First-principles data

Compound, Symmetry, Case, Theory, Remark, Result
ordered Sn0.125Ge0.625Si0.25, Cm, "point defect In_Ge (site 2 of 3), 20% In-doped", RPBE, -, density of states within about 0.4 eV of the Fermi level 0.323 states/eV per atom
NbV2N3, P-6m2, "point defect N_i (q = 0), calculated in a cell of 24 atoms", DFT (LDA), -, density of states within about 0.4 eV of the Fermi level 0.313 states/eV per atom
bunsenite (NiO), -, "point defect Bi_Ni, site fraction 1/16", DFT-PBE, not the ground state, density of states within about 0.4 eV of the Fermi level 0.489 states/eV per atom; spin polarisation near the Fermi level -29.92 %; net spin moment of the cell 28.25 μB; largest spin moment on one atom 1.536 μB
bcc Mo, -, -, DFT-PBEsol, -, density of states within about 0.4 eV of the Fermi level 0.596 states/eV per atom
Ni3Co2Fe3, P-4m2, -, DFT-PBEsol, -, density of states within about 0.4 eV of the Fermi level 0.885 states/eV per atom; spin polarisation near the Fermi level -48.73 %; largest spin moment on one atom 2.633 μB
ordered Hf0.125Ti0.875Si, Pm, "point defect Va_Si (q = 0) (site 7 of 8), calculated in a cell of 32 atoms", DFT-r2SCAN, -, density of states within about 0.4 eV of the Fermi level 0.494 states/eV per atom
Co3Rh3MoTi, P4mm, -, DFT-PBEsol, -, density of states within about 0.4 eV of the Fermi level 0.880 states/eV per atom
orthorhombic PtSi, Pnma, "point defect Pd_Pt, site fraction 1/16", DFT-r2SCAN, -, density of states within about 0.4 eV of the Fermi level 0.241 states/eV per atom
NbHf3S8, P2/m, -, DFT-PBEsol, -, density of states within about 0.4 eV of the Fermi level 0.240 states/eV per atom
Na2NBr, P-6m2, -, DFT-r2SCAN, -, density of states within about 0.4 eV of the Fermi level 0.326 states/eV per atom
ordered CoNiSi3.5Ge0.5, Fmm2, "point defect Cu_Si (site 1 of 5), site fraction 1/14", DFT (LDA), -, density of states within about 0.4 eV of the Fermi level 0.326 states/eV per atom
Ti4CN3, Cmmm, "point defect Va_N (q = 0) (site 1 of 2), calculated in a cell of 32 atoms", DFT-r2SCAN, -, density of states within about 0.4 eV of the Fermi level 0.352 states/eV per atom
PtTiSe4, P-3m1, "point defect Ta_Ti, site fraction 1/4", r²SCAN+rVV10, -, density of states within about 0.4 eV of the Fermi level 0.303 states/eV per atom
In3GaGeTe5, C2, "As substituting for Te (site 5 of 5), 1 in 15", DFT-PBEsol, -, density of states within about 0.4 eV of the Fermi level 0.382 states/eV per atom
SnSi7, P3m1, "In substituting for Si (site 1 of 7), 1 in 28", DFT-PBEsol, -, density of states within about 0.4 eV of the Fermi level 0.118 states/eV per atom
ReHfS2Se2, P-6m2, -, DFT (LDA), -, density of states within about 0.4 eV of the Fermi level 0.443 states/eV per atom
CaSb2, Cmcm, -, PBE+D3, -, density of states within about 0.4 eV of the Fermi level 0.334 states/eV per atom
PtNi3GeSi, P3m1, -, DFT-PBEsol, -, density of states within about 0.4 eV of the Fermi level 0.472 states/eV per atom
SnO, -, "point defect In_Sn in a sheet, 25% In-doped", PBE+D3(BJ), doubtful, density of states within about 0.4 eV of the Fermi level 0.356 states/eV per atom
AlTi3C2 MAX phase, -, "point defect Si_C, site fraction 1/16", RPBE, -, density of states within about 0.4 eV of the Fermi level 0.345 states/eV per atom
MgGePb2N4, I-4, "point defect Va_Ge (q = 0), calculated in a cell of 32 atoms", DFT (LDA), -, density of states within about 0.4 eV of the Fermi level 0.226 states/eV per atom
VHfN2, P-6m2, -, DFT-PBEsol, -, density of states within about 0.4 eV of the Fermi level 0.602 states/eV per atom
NbWSe2Te2, P3m1, "point defect Nb_Te (q = 0) (next to 3 Nb), calculated in a cell of 24 atoms", PBE+D3(BJ), -, density of states within about 0.4 eV of the Fermi level 0.305 states/eV per atom
NbSiC2, P3m1, -, DFT-r2SCAN, -, density of states within about 0.4 eV of the Fermi level 0.332 states/eV per atom
Cu4Zr2ScHfSi8, I4mm, -, DFT-PBE, -, density of states within about 0.4 eV of the Fermi level 0.410 states/eV per atom; energy of mixing from HfZrCu2Si4 and ScZrCu2Si4 in the P4mm structure 0.758 meV/atom
ScRu2, P63/mmc, "Ti substituting for Sc, 25% Ti", WC, "doubtful: the average over energy may be far from the value at the Fermi level itself, and can even change the other way", density of states within about 0.4 eV of the Fermi level 1.084 states/eV per atom
orthorhombic RuB2, -, "point defect B_Ru (q = 0), calculated in a cell of 24 atoms", DFT-r2SCAN, -, density of states within about 0.4 eV of the Fermi level 0.218 states/eV per atom
PbPd2Lu2, P4/mbm, "point defect Va_Pd (q = 0), calculated in a cell of 30 atoms", DFT-r2SCAN, -, density of states within about 0.4 eV of the Fermi level 0.491 states/eV per atom
NiCoGe4, R-3m, "point defect Va_Co (q = 0), calculated in a cell of 24 atoms", DFT-PBE, -, density of states within about 0.4 eV of the Fermi level 0.442 states/eV per atom
CrTiC2, R-3m, "point defect Ti_Cr (q = 0), calculated in a cell of 28 atoms", DFT-PBEsol, -, density of states within about 0.4 eV of the Fermi level 0.506 states/eV per atom
Al6Cu5Ir, Pmmm, "point defect Va_Cu (q = 0) (next to 8 Al, 5 Cu and 1 Ir), calculated in a cell of 24 atoms", DFT-PBEsol, -, density of states within about 0.4 eV of the Fermi level 0.251 states/eV per atom
Li4Ag2ZnGe, R3m, "Al substituting for Ge, 1 in 4", DFT-PBEsol, -, density of states within about 0.4 eV of the Fermi level 0.268 states/eV per atom